DFT results

| Formula | Symmetry | System | Theory | Net magnetic moment [μB per atom] | experimental value |
|---|---|---|---|---|---|
| orthorhombic manganese hafnium oxide MnHfO3 | Pnma, no. 62 | - | PBE+U | 0.00 | - |
| rhombohedral intermetallic PtCo | R-3m, no. 166 | with the lattice vectors of RuCo | optB86b-vdW | 0.00 | unstrained PtCo (tetragonal, P4/mmm): saturation moment per atom = 1.18 μB (low temperature) |